{"compound": "a shorted capacitor of polar (Pca21) Hf0.5Zr0.5O2 (001) between Si-ended CoSi2(001) electrodes", "system": "8 cation planes thick, ordered alloy, fluorite-type CoSi2 strained to fit the film, abrupt single-domain model, polarization counted from cubic fluorite, with 1/2 F added for each outermost cation at its top interface", "method": "RPBE on r2SCAN+rVV10 geometries", "remark": "not checked against measurements; the electrode is strained by up to 5.1%; an electrode reconstructed", "difference between the polarities in the two interfaces' mean electron barrier (polarized up minus down) [eV]": -0.03, "energy difference between the polarities (polarized up minus down) [J/m²]": 0.46}
{"compound": "HfSiO4", "space_group": "I41/amd", "system": "F_O–N_O pair, charge +1, spin 1/2, about Cs symmetry", "method": "r2SCAN on HSE06 geometries", "net spin on all the F atoms [electrons]": 0.00, "net spin on all the Hf atoms [electrons]": -0.02, "net spin on all the N atoms [electrons]": 0.85, "net spin on all the O atoms [electrons]": 0.16, "net spin on all the Si atoms [electrons]": 0.01}
{"compound": "non-crystalline Ga2O3", "system": "O atom (bonded to 3 Ga; 3.16 Å from the defect) at interstitial H (charge +1; as a hydroxyl; nearest metals Ga at 2.5 Å, Ga at 2.5 Å, Ga at 2.6 Å, Ga at 2.8 Å and Ga at 2.8 Å)", "method": "DFT (r2SCAN)", "remark": "such values missed their lab check; a learned potential made the glass", "quadrupole coupling C_Q of ¹⁷O [MHz]": 4.94, "field-gradient asymmetry η": 0.59}
{"compound": "uncoated NiAl(110) substrate", "system": "ordered monolayer of the carboxylic acid C9H18O2 (R-COOH → RCOO* + ½ H2, R = octyl), 4.33 molecules per nm², 1 per cell", "method": "rev-vdW-DF2", "remark": "this kind of calculation missed its lab check; such tilts were far too large", "tilt of the tails from the surface normal [degrees]": 40}
{"compound": "(101) surface of α-cristobalite SiO2 with 4.9 Q³ silanols/nm²", "system": "band of the bend of OH bonded to Si (the lower in wavenumber of 2 such; one mode per cell) at the reacting site after the step Ge-O-H* + Hf(NMe2)4 → Ge-O-Hf(NMe2)3* + HNMe2 (earlier: GeCl4 binds at O-H and loses Cl as HCl, then H2O replaces the grafted group's Cl with OH, releasing HCl (three times)), 1.6 nm² cell", "method": "r2SCAN+rVV10", "remark": "the product may have lower forms", "share of the named motion in the band [%]": 75}
{"compound": "bare Ge(100)-p(2×2), buckled-dimer reconstruction", "system": "reaction Ti(NMe2)4 → Ti(NMe2)3* + NMe2* (dissociative adsorption), 1.28 nm² cell", "method": "RPBE//r2SCAN+rVV10", "remark": "r2SCAN+rVV10 missed its lab check on barriers; a higher saddle may lie on the way; a more strongly bound state lies off this path; the saddle covers only a later part of the step", "activation barrier (from the adsorbed state) [eV]": 0.15, "overall barrier (largest rise from any state to a later one) [eV]": 0.69}
{"compound": "hydrogenated amorphous silicon (a-Si:H) containing 10% hydrogen (H12Si108 supercell)", "system": "one Xe atom, at one cell's lowest site, centred 2.55 Å from the nearest atom of the undisturbed glass, closest contact Xe to H 2.72 Å", "method": "r2SCAN on r2SCAN+rVV10 geometries", "remark": "not checked against measurements; a learned potential made the glass", "solution energy (from the free gas, negative if bound) [eV]": 0.21}
{"compound": "bimolecular gas-phase addition step Si2H6 + WOF4 → W(SiH3O)(SiH3)F4", "method": "ωB97M-V//ωB97X-D3(BJ) (ωB97X-V for some structures)", "remark": "not checked against measurements", "activation enthalpy at 298 K (from separated reactants, singlet path) [kJ/mol]": 157.5}
{"compound": "PFO(a) → PO(a) + F(a) on the Co(0001) facet", "method": "r2SCAN+rVV10//rev-vdW-DF2", "remark": "the same calculation in rev-vdW-DF2 missed its lab check", "activation barrier from the adsorbed reactant [eV]": 0.84}
{"compound": "the gas-phase protolysis Ru(CH3)Cp(CO)2 + HI → Ru(CH3)I(CO)2 + CpH", "method": "PW6B95-D3(BJ)//ωB97X-D3(BJ)", "remark": "the same calculation in ωB97M-V missed its lab check on transition metals' reaction enthalpies", "reaction enthalpy at 298 K [kJ/mol]": 95.3}
{"compound": "Cl loss from SiCl4* to form SiCl3* and Cl* on the Si-terminated (112) facet of tetragonal-phase WSi2 already carrying 14.5 Si adatoms per nm²", "system": "1.24 nm² cell", "method": "harmonic transition-state theory on RPBE//rev-vdW-DF2", "remark": "the surface itself rearranges; the search may have missed a lower arrangement of the layer; the saddle is mainly another motion than the bond's breaking", "log10 of the backward rate constant in s⁻¹ (300 °C, per site at unit coverages)": -6.6}
{"compound": "reaction 2 Ni(iPr-amd)2(g) + SiCl4(g) + 8 H2(g) → Ni2Si(s) + 4 CH3CH(CH3)NCHCH3(g) + 4 CH3CHCH2(g) + 4 HCl(g) + 4 NH3(g)", "system": "iPr-amd: N,N'-diisopropylacetamidinate", "method": "ωB97M(2) with measured sublimation enthalpies and rev-vdW-DF2's formation energy of the solid", "remark": "the same calculation in ωB97M-V missed its lab check", "reaction enthalpy at 298 K [eV]": 1.18}
{"compound": "Ge-Se bond oxidation in an aqueous medium with Br2 as the oxidizing agent (GeSe represented by a GeH2(OH)-SeGeH3 cluster)", "system": "3 further explicit waters, etchant at 1 mol/L, multistep oxidation", "method": "ωB97M-V/C-PCM//B3LYP-D4", "remark": "this method missed its lab check; no saddle was found, so a constrained structure stands in for it", "Gibbs energy of the second transition state relative to the separated reactants (Ge-O forms, Ge-Se breaks and Br-Br breaks, 25 °C) [kJ/mol]": 20.2}
{"compound": "the reaction Ti(CH3)Cl* → TiCl* + CH3* on Si/Ti-terminated C54-TiSi2(131) (axes a < b < c)", "method": "optB88-vdW//rev-vdW-DF2", "remark": "the same calculation in rev-vdW-DF2 missed its lab check; the surface itself rearranges", "activation barrier from the adsorbed reactant [eV]": 1.18}
{"compound": "HfO2(-111) (monoclinic, hydroxylated, 2.3 terminal OH nm⁻² + 2.3 bridging OH nm⁻²)", "system": "O atom (in COS; bonded to C, and to Hf of the surface; accepting an H bond from O) of reacted COS (turned into CHO2S (with OH from the slab, on Hf)), coverage 0.76 per nm²", "method": "PBEsol ΔSCF on r2SCAN+rVV10 geometries", "remark": "not checked against measurements; other products may be lower", "core-level O 1s binding-energy shift (relative to O bonded to C in gaseous COS) [eV]": -2.90}
{"compound": "interstitial O near the a-Al2O3/a-In3GaZn2O8 interface", "system": "2.2 Å into the amorphous Al2O3 from interface 1, bonded to 1 Al + 1 In + 1 O at charge +2, bonded to 2 Al + 1 In at charge -2", "method": "HISS", "remark": "one site in one model; the defect moves or rebonds away from this site; not converged with the cell's size; its depth differs with its charge; the same calculation in HSE06 missed its lab check", "transition level above valence band of amorphous In3GaZn2O8 (-1/-2) [eV]": 2.59}